DFT results

[MS2] Pb2MgZnS4 in Pm: CBM effective mass = 0.63 mₑ
[PET-OMat-S (machine-learned potential)] Y3TiN in Pm-3m: softest optical mode frequency at q = 0 (negative if unstable) = 127.3 cm⁻¹
[evGW@r²SCAN] Al4Se4TeS in Pmm2, +3% biaxial strain in the (100) plane: computed band gap = 4.10 eV
[PBEsol] ZnTiCl6 in Fm-3m: theoretical density = 2.528 g/cm³, nearest-neighbor distance averaged over all atoms = 2.340 Å, unit-cell edge length a = 9.496 Å, ⟨dNN⟩ (Cl site, 2-fold coordination) = 2.374 Å
[PET-MAD-S 1.6+D3(BJ) (machine-learned potential)] LaFAt2 in R3m (remark: without LO-TO splitting): highest phonon wavenumber at q = 0 (without LO–TO splitting) = 241 cm⁻¹
[r2SCAN] RhAl2 in I4/mmm: V/N = 14.0 Å³/atom
[r2SCAN] Ba5Al6 in P-6m2: V/N = 32.6 Å³/atom
[PET-OMat-S (machine-learned potential)] Lu3Cu3SeS5 in P31m: isotropic shear modulus μ (Hill approximation) = 35.85 GPa, Hill-averaged Young's modulus = 93.24 GPa, second-order elastic constant C11 = 137.3 GPa, second-order elastic constant C12 = 50.36 GPa, second-order elastic constant C13 = 48.07 GPa, second-order elastic constant C33 = 133.6 GPa
[r2SCAN] Cu6V2S4TeSe3 in Cm, -0.5% biaxial strain in the (001) plane: computed Eg (direct) = 1.052 eV
[HSE06] Be3Hg3SeTe5 in P3m1, -1% uniaxial strain along [0001]: computed band gap = 0.49 eV
[PET-OMAD-S (machine-learned potential)] La4As2SbBi in P2/m, +1.2% uniaxial strain along [100]: V/N = 31.9 Å³/atom
[PBEsol] HfZr4Zn5 in P4/mmm: bulk modulus K = 120 GPa
[PET-OMat-S (machine-learned potential)] Ag2CuSnTe4 in Aem2: isotropic shear modulus μ (Hill approximation) = 10.37 GPa, Hill-averaged Young's modulus = 28.72 GPa, highest Γ-point phonon frequency of the simulation cell = 168.0 cm⁻¹, energy relative to the I-42m ordering = -5.089 meV atom⁻¹, Poisson's ratio (Hill) = 0.385, speed of sound (longitudinal, polycrystalline) = 3.048 km/s
[r2SCAN] ZrCoZn5 in P4/mmm, -2.4% biaxial strain in the (001) plane: average DOS within approximately ±0.2 eV of the Fermi level = 0.660 states/eV per atom, strain energy = 4.443 meV atom⁻¹, average in-plane normal stress (+ tensile, − compressive) = -1.737 GPa
[MACE-MPA-0 (machine-learned potential)] Sn3ZrO in Pm-3m: softest optical mode frequency at q = 0 (negative if unstable) = 78.12 cm⁻¹
[PET-OMat-S (machine-learned potential)] Hf6ScGaN in P3m1: V/N = 19.5 Å³/atom
[r2SCAN] Mg2Be2ZnTe5 in R3m: V/N = 23.0 Å³/atom
[GAM] CsTl2OCl in P4/mbm: formation energy = -0.90 eV atom⁻¹
[r2SCAN] ScRh2NiB in P4/mmm: V/N = 13.1 Å³/atom
[PBEsol] Hf3Zr2TiAg6 in Cmm2: average DOS within approximately ±0.4 eV of the Fermi level = 0.543 states/eV per atom
[HLE17] BaSrCa2Se8 in P422: hole effective mass (harmonic mean over directions) = 0.536 mₑ
[LDA] WPd6Ga in P4/mmm, -1% biaxial strain in the (100) plane: computed band gap = 0.00 eV
[r2SCAN] Co3Ge2 in P4/mmm: theoretical density = 8.961 g/cm³, nearest-neighbor distance averaged over all atoms = 2.483 Å, unit-cell edge length a = 2.897 Å, length of lattice vector c = 14.23 Å, ⟨dNN⟩ (Ge site, 8-fold coordination) = 2.501 Å
[r²SCAN+D3(BJ)] C6H2Ga2Cl2O4 in P-1: V/N = 12.8 Å³/atom